First-principles data

Crystal	Symmetry	System	Method	Result
Ga2SSe2	Immm, #71	-	r²SCAN	ΔHf -0.45 eV atom⁻¹
Ca2LaAg2Al7	R-3m, #166	-	r2SCAN-L	density of states N(E) averaged over approximately EF ± 0.4 eV 0.406 states/eV per atom
Mn2IrCo2PdGa2	P-4m2, #115	under 2 GPa pressure	r²SCAN	volume 12.9 Å³ per atom
Lu2Cr2C3	C2/m, #12	+0.8% equibiaxial strain in (100)	r²SCAN	distance from Lu to its farthest first-shell neighbor 2.558 Å; ε⊥ (normal to the (100) plane) -0.850 %